Simulation summary

r2SCAN+rVV10 run on KAgIn2S4 in I-4 finished: formation energy from the elements = -0.80 eV atom⁻¹
r2SCAN+D4 run on (C₁₆H₁₇ONSe)(C₁₆H₁₇O₂N) in P1, No. 1, (101̄) facet finished: surface energy σ = 0.09 J/m2
r²SCAN run on SrZnSi (101̄2) surface in P6₃/mmc, No. 194 finished: work function φ = 3.40 eV
r2SCAN+rVV10 run on rock-salt RbF in Fm-3m finished: formation energy from the elements = -2.92 eV atom⁻¹; vs expt.: formation enthalpy -557.7 kJ/mol (298 K)
r²SCAN run on Sr₂SeF₂ (011̄2) surface in P3̄m1, No. 164 finished: surface energy σ = 0.49 J/m2
r²SCAN run on GdAl₂₃ZrSi₅O₄₈ (201̄) surface in Pm, No. 6 (remark: perhaps lowered by a distortion) finished: surface energy σ = 1.24 J/m2
r²SCAN run on ordered LaGa₀.₅Al₀.₅O₃ (101̄4) surface in R3̄, No. 148 finished: ionization potential = 6.40 eV
r2SCAN+rVV10 run on Ca7AgCu6O12Cl4 in Amm2 finished: largest local moment = 0.41 μ_B, spontaneous magnetization = 0.02 T, absolute value of the spin polarization at EF = 7 %
HSE06 run on CaMgSe2 in R-3m finished: calculated minimum direct energy gap = 3.68 eV, calculated band gap with SOC = 3.22 eV
r2SCAN+rVV10 run on Th₃ReC₄ (110) surface in Pmmm, No. 47 finished: surface energy σ = 1.60 J/m2
r2SCAN+D3 run on Ti₂₀S₂₁ in Pmm2, No. 25 finished: formation energy from the elements = -1.68 eV atom⁻¹
HSE06 run on BiIrSe in Pbca, No. 61 finished: calculated minimum direct energy gap = 1.39 eV
r²SCAN run on Zn₂PdO₄ in P4₁22, No. 91 finished: formation energy from the elements = -1.18 eV atom⁻¹
r2SCANh run on ScNiAs in F4̄3m, No. 216 finished: calculated minimum direct energy gap = 1.73 eV, calculated band gap with SOC = 0.88 eV, crystallographic density Dx = 6.14 g/cm³, formation energy ΔEcp relative to the most competing phases = -50 meV per atom
HSE06 run on NaSiSe₂ in C2/m, No. 12 finished: calculated Eg = 3.12 eV
r2SCANh run on AgIn(SO₄)₂ in C2/m, No. 12 finished: volume per atom = 13.5 Å³ per atom
r²SCAN run on CsPd₁₅B₂S₂ in C2, No. 5 finished: crystallographic density Dx = 8.60 g/cm³, formation energy ΔEcp relative to the most competing phases = 75 meV per atom, cohesive energy (E_coh) = 4.29 eV atom⁻¹, electronic DOS g(EF) = 0.76 per eV per atom
r2SCAN (on a learned potential's structures, which DFT didn't relax again where its forces were small, with any size correction from that potential's own relaxations) run on Si₂₄O₄₈(O₂) in P4/mmm, No. 123, ion: Cu, by: interstitial, directions: 1 finished: migration energy Em of Cu_i along the easiest route = 1.62 eV
r2SCAN+rVV10 run on CsCuHgSnS4 in C2 finished: crystallographic density Dx = 4.73 g/cm³, formation energy ΔEcp relative to the most competing phases = 38 meV per atom, cohesive energy (E_coh) = 3.31 eV atom⁻¹
r2SCAN+rVV10 run on KBaZnAlTe₄ in I222, No. 23 finished: G-modulus = 21 GPa, Young's modulus (Y) = 53 GPa
r²SCAN run on ErLuNi (001) surface in Pnma, No. 62, spin polarisation off finished: surface energy σ = 1.16 J/m2
r2SCAN+rVV10 run on Pd₂AuSe₆ in R3̄, No. 148 finished: formation energy from the elements = -0.20 eV atom⁻¹
r²SCAN run on AlSbO4 in I41md finished: total magnetic moment per atom = 0.00 Bohr magnetons per atom
r²SCAN run on Sc2Zr2N3 in C2/m finished: crystallographic density Dx = 5.51 g/cm³, formation energy ΔEcp relative to the most competing phases = 77 meV per atom, cohesive energy (E_coh) = 6.60 eV atom⁻¹, electronic DOS g(EF) = 0.33 per eV per atom